[DFT-PBEsol] AlGaN4Sc2 (No. 160) (remark: without LO-TO splitting): ω_max(Γ) = 705 cm-1
[DFT-r2SCAN] Cl6CsNaW (No. 149) (remark: without LO-TO splitting): ω_max(Γ) = 342 cm-1